Ni3Al (Pm-3m), He trapped at a vacancy of Ni, He next to 4 Al and 8 Ni by DFT-r2SCAN (remark: run without spin, though r2SCAN would give the crystal moments) -> He Bader charge -0.12 e, V_Bader(He) 5.0 Å^3
Y2O3 (amorphous), one He atom, at one cell's bottleneck, in a ring of 3 Y and 3 O atoms, centred 1.68 Å from the nearest atom of the undisturbed glass, closest contact He to O 2.08 Å, at the transition state by r2SCAN+rVV10 (remark: a learned potential made the glass; bonds of the glass change) -> q_Bader(He) -0.05 e, Δr_max of the host atoms 0.90 angstrom, energy cost of deforming the glass 0.31 eV